Calculations on Sr2CuGa2As3 (strontium copper gallium arsenide) (space group P-6m2) with r²SCAN+rVV10 yield a net magnetization of 0.00 Bohr magnetons per atom.